Calculated properties

At the DFT-r2SCAN level, Y4CoSi2 (Pm) shows a calculated electronic band gap of 0.0 eV.